DFT results

otherwise Cl-covered Si(001)-2×1, reaction SiH3CH3(g) → SiH3* + CH3* (dissociative adsorption) at the two atoms of one dimer (bare Si and bare Si), 2.36 nm² cell | transition-state theory on HSE06-D3(BJ)//r2SCAN+rVV10 with a ωB97M-V cluster correction (remark: r2SCAN+rVV10 missed its lab check on barriers; a higher saddle may lie on the way) | log10 of the barrier-crossing rate in s⁻¹ per vacant site from the gas phase at 400 °C and 1 Torr: -2.8 | log10 of the barrier-crossing rate in s⁻¹ per vacant site from the gas phase at 600 °C and 1 Torr: -1.7 | log10 of the barrier-crossing rate in s⁻¹ per vacant site from the gas phase at 800 °C and 1 Torr: -1.0 | log10 of the barrier-crossing rate in s⁻¹ per vacant site from the gas phase at 1000 °C and 1 Torr: -0.5 | log10 k for the surface reaction of the adsorbed reactant (k in s⁻¹, 400 °C): 2.3 | log10 k for the surface reaction of the adsorbed reactant (k in s⁻¹, 600 °C): 4.5
alpha-cristobalite SiO2 (101) surface, single silanol coverage 4.9 /nm², reaction O-MoCl4* + MeOH → O-MoCl3(OMe)* + HCl (co-reactant's ligand exchange; following O-H* + MoCl5 → O-MoCl4* + HCl; the grafted Mo is bonded to one O of the surface), 1.63 nm² cell | transition-state theory on HSE06-D3(BJ)//r2SCAN+rVV10 with a CCSD(T) cluster correction (remark: r2SCAN+rVV10 missed its lab check on barriers; the products lie above the transition state; the saddle may be that of another motion) | log10 r (r in s⁻¹ per free site), from the gas phase at 1 Torr and 200 °C: 3.1 | log10 r (r in s⁻¹ per free site), from the gas phase at 1 Torr and 300 °C: 2.6 | log10 r (r in s⁻¹ per free site), from the gas phase at 1 Torr and 400 °C: 2.2 | log10 k (s⁻¹) for barrier crossing from the adsorbed state, 100 °C: 2.2 | log10 k (s⁻¹) for barrier crossing from the adsorbed state, 200 °C: 4.4 | log10 k (s⁻¹) for barrier crossing from the adsorbed state, 300 °C: 5.8